At the DFT-PBE level, neutral $\mathrm{F_{i}}$ in CoV$_{2}$O$_{6}$ [C2/m] (27-atom supercell) shows a cell spin magnetic moment of 10 μB and a largest single-site spin moment (m$_{max}$) of 2.604 μB. According to DFT (LDA), a freestanding sheet of ordered Hf$_{0.5}$Zr$_{0.5}$Se$_{0.5}$S$_{2.5}$ [Pm] (2-layer) has a computed E$_{gap}$ of 0.6 eV. According to DFT-PBEsol, neutral $\mathrm{V_{Se}}$ (site 3 of 5) in Pb$_{5}$Sn$_{3}$Se$_{8}$ [P2/m] (32-atom simulation cell, with respect to the elemental phases) (remark: doubtful) has a formation energy of 2.2 eV. At the DFT-PBEsol level, $\mathrm{Pb_{Bi}}$ in Bi$_{2}$Si$_{3}$O$_{9}$ [P6$_{3}$/m] (1 out of 4) (remark: doubtful: the moment doesn't fit the electron count, so bands are partly filled on this k-mesh) shows a cell spin magnetic moment of 0.542 μB and a largest single-site spin moment (m$_{max}$) of 0.103 μB. At the DFT-PBE level, a neutral O vacancy in ilmenite CdSnO3 [R-3] (30-atom cell) shows a computed highest occupied to lowest unoccupied eigenvalue gap of 0.055 eV. According to DFT (LDA), W$_{2}$MoSi$_{6}$ [C2/m] has a N(E) within ~0.2 eV of E$_{F}$ of 0.085 states/eV per atom. At the PBE0@PBE level, a freestanding sheet of SnPtS$_{4}$ shows a VBM depth below vacuum of 7.1 eV. According to DFT-PBE, $\mathrm{Hf_{Bi}}$ in LiBiF$_{6}$ [R-3] (1 out of 4) has a ΔE$_{sub}$ of -6.9 eV.